When a wurtzite Al0.67Sc0.33N(0001) capacitor with short-circuited Al(111) electrodes (8 cation planes thick, ordered alloy with zigzag chains of the rarer cation, fcc Al strained to fit the film, abrupt single-domain model, polarized from bottom to top, with one N vacancy in the layer of cation plane 4 from the bottom, one per 55 Å², neutral cell) is calculated with PBEsol with a finer k-mesh on r2SCAN+rVV10 geometries (remark: not checked against measurements; an electrode reconstructed), the uncorrected vacancy formation energy referenced to N2 at 0 K is 4.49 eV.

We ran r2SCAN ΔSCF on r2SCAN+rVV10 geometries on a Si atom (in Cl3Si; bonded to 3 Cl, and to N of the surface) of reacted SiCl4 (split into Cl3Si (on Ga and N) and Cl (on Ga)) on pristine GaN(10-10) (surface coverage 1.01 nm⁻²) (remark: its lab check passed, but had no case like this; other products may be lower) and found that its Si 2p3/2 binding energy (referenced to the vacuum level of the adsorbate-free surface, calibrated to one measured line) is 108.26 eV.

When an O atom (neighbours Ga at 1.85 Å (which has 4 O), Zn at 1.95 Å (4 O), In at 2.14 Å (6 O); 2.57 Å from the defect) at interstitial H (charge -1; as H on metal; nearest metals In at 1.8 Å, Ga at 2.0 Å, Zn at 2.0 Å, Ga at 2.8 Å and Ga at 3.1 Å) in amorphous In-Ga-Zn oxide (In:Ga:Zn = 3:2:1) is calculated with HSE06 ΔSCF on r2SCAN geometries (remark: not checked against measurements; a learned potential made the glass; usually not the lowest form at this charge; without the cell's charged background, about 0.2 eV higher per unit of positive charge), the O 1s BE shift vs. mean O BE of the defect-free film is -0.38 eV.

We ran LAK on r2SCAN geometries on a Zn atom (bonded to 4 O; to 5 O without the defect; 2.51 Å from the defect) at interstitial H (charge -1; as a hydroxyl; nearest metals Zn at 2.5 Å, In at 2.5 Å, Zn at 2.5 Å, In at 2.6 Å and Zn at 2.6 Å) in InGaZnO4 quenched into the amorphous state at 3 K ps⁻¹ (remark: such values missed their lab check; a learned potential made the glass; it may ionize in a larger cell; metals trap two of the electrons, and in HSE06 such forms are almost never as stable as charge +1; includes a lasting rearrangement of the glass) and found that its ⁶⁷Zn NMR quadrupolar coupling parameter C_Q is -30.4 MHz.

We ran r2SCAN on HSE06 geometries on a Tc_{Zr} center in baddeleyite (ZrO2) (charge 0, spin 3/2, about C1 symmetry, nucleus: O with 1 Tc at 2.02 Å and 2 Zr at 2.12 to 2.18 Å, 2.02 Å from the atom with the most spin) and found that its ¹⁷O quadrupole coupling constant is -3.62 MHz and its local spin population from Voronoi analysis is 0.096 electrons.

When AlN (wurtzite), In content 4.17% and La content 4.17% of cation sites (fully relaxed, one Al44In2La2N48 SQS, uniform switching through the layered hexagonal (P6_3/mmc) structure) is calculated with r2SCAN+rVV10 (remark: this method missed its lab check; real films switch at far lower fields), the intrinsic Ec from the steepest slope of the path (forward) is 33.3 MV/cm and the Ec (intrinsic, max. path slope, backward) is 33.0 MV/cm.

When the (Al_{Si}–Zr_{Si}) defect complex in alpha-quartz SiO2 (charge 0, spin 1/2, about C1 symmetry, nucleus: O with 1 Si at 1.61 Å and 1 Al at 1.73 Å, 2.39 Å from the atom with the most spin) is calculated with HSE06 hybrid DFT (remark: HSE06, which gave the structure, may spread the hole too far), the smallest-magnitude principal value of the ¹⁷O hyperfine tensor is 5.64 MHz, the ¹⁷O principal hyperfine coupling constant (middle by magnitude) is 6.28 MHz, the ¹⁷O HFC principal value Aii (greatest in magnitude) is -114 MHz and the A_iso^core(¹⁷O) is 33.3 MHz.

We ran r2SCAN on r2SCAN+rVV10 geometries on an O atom (in HO4Ru; bonded to Ru, and to Ge of the surface) of reacted RuO4 (turned into HO4Ru (with H from the slab, on Ge)) on dimerized Ge(100) (2×1) fully covered by OH/H pairs, one per dimer, with the OH groups in line along one side of the row (surface coverage 0.78 nm⁻²) (remark: other products may be lower) and found that its ground-state QTAIM charge of O is -1.03 e, its atoms-in-molecules (AIM) charge on O with the core vacancy present and its charge counted is -0.68 e and its number of electrons gained by the adsorbate on core-hole formation from Bader analysis, which overestimates the charge transfer is 0.41.

We ran r2SCAN+rVV10 on the reaction Si2H6(g) → SiH3* + SiH3* (dissociative adsorption; SiH3 goes to the Ge atom and SiH3 to the Sn atom) at neighbouring atoms of two dimers in one row (bare Ge and bare Sn) on otherwise H-passivated Ge(001)-2×1 surface (2.56 nm² supercell) and found that its transition-state interatomic distance of the Si–Ge bond made in the reaction is 2.71 angstrom, its transition-state interatomic distance of the Si–Sn bond made in the reaction is 3.02 angstrom, its R(Si-Si) in the transition-state geometry, bond broken is 2.46 angstrom and its lower bound on the imaginary vibrational wavenumber of the transition state is 114 cm^-1.

When the dissociation of adsorbed HCOOH into adsorbed HCOO and H on Mo(110) at an EtCp precoverage of 2.3 nm⁻² (supercell area of 1.75 nm²) is calculated with harmonic transition-state theory on r2SCAN+rVV10//rev-vdW-DF2 (remark: the same calculation in rev-vdW-DF2 missed its lab check on clean surfaces' barriers), the log10 k_fwd (s⁻¹) at 200 °C is 10.0, the log10 k_fwd (s⁻¹) at 300 °C is 10.6, the log10 k_fwd (s⁻¹) at 400 °C is 10.9 and the log10 of the reverse rate constant in s⁻¹ at 300 °C, per site at unit coverages is -3.4.

We ran DD-PBE0 on HSE06 geometries on the (B_{Mg}–N_{O}) defect complex in periclase (MgO) (charge -1, spin 1/2, about Cs symmetry, nucleus: O with 6 Mg at 2.02 to 2.12 Å, 4.02 Å from the atom with the most spin) (remark: this charge is never the stable one) and found that its ¹⁷O hyperfine coupling (Axx + Ayy + Azz)/3 is -6.47 MHz, its anisotropic part b of the ¹⁷O hyperfine interaction (A∥ = a_iso + 2b) is -0.55 MHz, its ¹⁷O quadrupole coupling constant is 0.38 MHz and its local spin population from Voronoi analysis is 0.004 electrons.

We ran r2SCAN meta-GGA on Ti substituting for Ru at the Σ5 (210)[001] symmetric tilt grain boundary in CsCl-type RuAl (one solute atom per 1.19 nm²) (remark: not checked against measurements; the host has moments that may be an artifact) and found that its Rice-Wang strengthening energy per solute atom (positive = strengthening, negative = embrittling), solute in its most stable site on either fracture surface is -0.42 eV, its W_sep(segregated) − W_sep(clean), solute at the lowest-energy site on either fracture surface is -0.06 J/m2 and its energy to transfer the solute from a substitutional site in bulk RuAl to its most stable site on either fracture surface is -2.34 eV.

When the etch step OH(g) → OH (on the site's own Si and its neighbour Si), with the surface's Si-Si parted (the first reaction of OH• near the Si-Si back bond of (*Si)(*SiH)2Si(OH)) on Si(110) covered by 1 ML H (one per top Si atom) (1.25 nm² supercell) is calculated with RPBE//r2SCAN+rVV10 (remark: r2SCAN+rVV10 missed its lab check on barriers; a barrierless path may exist; a lower path may exist; another bond may react more easily; semilocal DFT tends to lower or remove radicals' barriers), the activation barrier relative to the initial state is 0.22 eV, the transition-state energy relative to the separated reactants is -1.41 eV and the reverse reaction barrier is 0.13 eV.

We ran ωB97X-D3(BJ) on gaseous W(CO)5(thf)⁺ (doublet, cation of: pentacarbonyl(tetrahydrofuran)tungsten) and found that its shortest W–C bond length (central atom to ligand) is 2.048 angstrom, its longest center-to-ligand W–C distance is 2.100 angstrom, its W–O interatomic distance (central atom to ligand) is 2.162 angstrom, its smallest C–W–C bond angle is 85 deg, its maximum bond angle θ(C-W-C) is 179 deg and its minimum C-W-O angle is 90 deg.

We ran PBEsol ΔSCF on r2SCAN geometries on an O atom (bonded to 1 Mg at 1.99 Å and 2 Zr at 2.00 to 2.05 Å; bonded to the added Mg; 4.2 Å into the monoclinic ZrO2(010) from the electrode's outer plane) at Mg on Zr's site (3.2 Å into the monoclinic ZrO2(010) from the electrode's outer plane) in a stack of TiN(001)/m-ZrO2(010)/TiN(001) stack with 5.5 extra O atoms per nm² (remark: atoms' shifts narrowly missed their lab check; one small model of the interface; includes a wider rearrangement of the stack; the oxide's binding energies are probably too high) and found that its O 1s XPS peak position in binding energy (EF = 0, calibrated to one measured peak) is 529.96 eV.

When an O atom (bonded to 1 In and 2 Zn; 3.24 Å from the defect) at interstitial H (charge +1; as a hydroxyl; nearest metals Zn at 2.4 Å, In at 2.5 Å, Zn at 2.6 Å, Ga at 2.8 Å and Zn at 3.5 Å) in amorphous InGaZnO_x (In/Ga/Zn molar ratio 1/3/2) is calculated with HSE06 on r2SCAN geometries (remark: such values missed their lab check; a learned potential made the glass; the sign means little, as η is near 1), the C_Q (e²qQ/h) of ¹⁷O is 2.88 MHz.

When Ir(CH2CHCH2)(CO)3* + H* → Ir(CO)3* + CH3CHCH2* on the Si-terminated IrSi(011) surface (b < a < c) is calculated with rev-vdW-DF2 (remark: this method missed its lab check; a lower path, on which other bonds change too, may exist; a much lower path may exist), the Ea relative to separately adsorbed reactants is 1.34 eV.

We ran r2SCAN+rVV10 on the etch step (*Ge)GeCl3 + *Ge-Cl → *Ge + *Ge + GeCl4(g) (GeCl4 leaving, with a neighbour's Cl; once the site has reacted with 2 Cl2) on Cl-terminated Si0.5Ge0.5(100)-(2×1) surface with one Cl per dimer atom (initial coordination shell of one Ge at the site: 3 Cl at 2.17, 2.17 and 2.18 Å, 1 Ge at 2.57 Å, supercell area 1.22 nm²) (remark: includes the strain of a crowded layer; one random arrangement of the alloy) and found that its zero-point correction to the activation barrier (from an intermediate) is -0.01 eV and its zero-point energy correction to the reaction energy, products separated is -0.04 eV.

We ran PBE0-D3(BJ)//ωB97X-D3(BJ) on the gas-phase reaction Ta(CH3)3(NH2)Cl + NH3 → Ta(CH3)3(NH2)2 + HCl (remark: the same calculation in ωB97M-V missed its lab check on activation energies; the saddle lies below the separated products; a lower saddle may exist) and found that its ΔH‡ (298 K, singlet path, vs. separated reactants) is 52.3 kJ/mol.

When Cu diffusion along the coincidence interface of Ru(0001) with TiN(001) (matched at 16:11 surface cells, rotated by 4.3°, TiN strained by 3.1% and -0.2%) is calculated with DFT (PBEsol) (remark: the same calculation in r2SCAN missed its lab check; an idealized interface), the migration barrier of the Cu_Ru–V_Ru complex in the [2-1-10] direction is 3.10 eV and the migration barrier of the Cu_Ru–V_Ru complex in the [01-10] direction is 3.10 eV.

We ran r2SCAN meta-GGA on Mn_{i} migration in zinc blende GaP in F-43m (path: the lowest for long-range travel, charge +2) (remark: not checked against measurements) and found that its minimum eigenvalue of ΔPij = Pij(saddle) − ⟨Pij(ground state)⟩, averaged over orientations, P being the elastic dipole tensor (positive for expansion) is 0.0 eV, its intermediate principal value of the saddle-point elastic dipole tensor relative to the orientation-averaged ground state (positive = expansive) is 3.0 eV and its ΔP_max, largest principal elastic dipole of the transition state after subtracting the orientation-averaged ground-state dipole (positive for dilatation of the crystal) is 3.0 eV.

When an Ag_{Ga} center in luzonite Ga3AlAs4 (chemically ordered alloy) is calculated with r2SCAN with HSE06 band edges, the highest stable defect charge state is 0.00 e and the lowest stable charge state is -2 e.

We ran r2SCAN meta-GGA on antipolar orthorhombic Pbca HfO2 with an yttrium cation fraction of 6.25% and a compensating oxygen-vacancy concentration of 1.56% of O sites (epitaxial constraint: polar phase (001), biaxial strain 0%, orientation of lowest energy for this phase, 1 SQS, Hf30Y2O63) (remark: not checked against measurements) and found that its ΔE vs. polar Pca21 film is -11.9 meV per formula unit.

When Pt migration by the interstitial mechanism in anatase TiO2 in I41/amd (path: the lowest for long-range travel, charge +2) is calculated with DFT (PBEsol) (remark: not checked against measurements), the activation barrier for hopping is 1.55 eV, the activation volume for migration (positive when the barrier increases with pressure) is 4.6 Å3, the strain derivative of the migration barrier for biaxial strain in the (001) plane (tensile positive) is 3 meV/%, the lower limit over orientations of the slope of hopping barrier versus tensile strain, uniaxial loading along [100] is -57 meV/% and the highest change in migration barrier per unit tensile strain over all orientations, uniaxial stress along [100] is 59 meV/%.

When an O atom (bonded to 3 In and 1 Ga at 1.84 to 2.34 Å) in amorphous In-Ga oxide (In:Ga = 2:1) (defect-free, quenched sample 5) is calculated with r2SCAN with semicore states (remark: such values missed their lab check; a learned potential made the glass), the C_Q (e²qQ/h) of ¹⁷O is 2.40 MHz.

We ran r2SCAN ΔSCF on r2SCAN+rVV10 geometries on a C atom (bonded to 3 H and O) of intact adsorbed MeOH on pristine am-HfO2 surface (surface coverage 0.84 nm⁻²) (remark: not checked against measurements; one small patch, and a learned potential made the glass; at best metastable, as a reacted form is lower) and found that its C 1s XPS chemical shift from C bound to 3 H and one O in gaseous methanol is -0.35 eV, its initial-state part of the C 1s shift (relative to C bonded to 3 H and O in gaseous MeOH) is 1.13 eV and its final-state (screening) part of the C 1s shift (relative to C bonded to 3 H and O in gaseous MeOH) is -1.48 eV.

We ran CCSD(T) with measured sublimation enthalpies on the reaction Pt(MeCp)(CH3)3(g) + 4 chd(g) → Pt(s) + MeCpH(g) + 4 C6H6(g) + 2 H2(g) + 3 CH4(g) (MeCpH: 1-methylcyclopentadiene, chd: 1,3-cyclohexadiene) and found that its reaction enthalpy at 298 K is -4.16 eV.

When an excess Ir atom dissolved in OSG (SiCOH) with 1 methyl : 3 Si (average of the lowest-energy sites of the cells) is calculated with r2SCAN meta-GGA (remark: not checked against measurements; the glass is a bond-switching model; inside a band), the E(2+/+) - E_VBM is -0.29 eV.

We ran DFT (PBEsol) on polar orthorhombic (Pca21) HfO2 with In on 6.25% of the cation sites and compensating vacancies on 1.56% of the O sites ((111)-oriented film at -2% biaxial strain, single Hf30In2O63 special quasirandom structure, lowest unconstrained polarization-switching path found for 32 formula units) (remark: not checked against measurements) and found that its ferroelectric switching barrier is 29.8 meV per formula unit.

When an O atom (bonded to 3 Ga; 3.15 Å from the defect) at an O vacancy holding two H (charge +2; as one H on metal and a hydroxyl; the missing O was bonded to 3 Ga; nearest metals Ga at 1.9 Å, Ga at 2.3 Å, Ga at 2.5 Å, Ga at 2.7 Å and Ga at 2.9 Å) in a-Ga2O3 is calculated with HSE06 on r2SCAN geometries (remark: such values missed their lab check; a learned potential made the glass), the C_Q (e²qQ/h) of ¹⁷O is 4.99 MHz.

When interstitial H near the SiO2/Si0.75Ge0.25(001) interface, with the Si0.75Ge0.25 strained to Si (0.6 Å from interface 1 in a-SiO2, bonded to 1 Si for q = +1 and to 1 Si for q = -1) is calculated with HSE06 hybrid DFT (remark: one site in one model; its rebonding leaves an atom further out short of a bond; this method missed its lab check), the isotropic part of the 29Si hyperfine tensor at the atom with the largest spin, charge state 0 is -223.5 MHz.

We ran RPBE//rev-vdW-DF2 on the reaction Si3H8* → SiH3SiH2SiH2* + H* on Si-terminated NbSi2(10-12) precovered with 16.9 Nb per nm² (1.53 nm² cell) (remark: the surface itself rearranges; the layer rearranges into a lower form than its reference; an adsorbed state may be short-lived; the layer is metastable; no saddle, as the path falls straight to the products; a reactant or product has no intact minimum; further bonds break past the saddle) and found that its proposed-path peak energy vs. separately adsorbed products is 2.21 eV.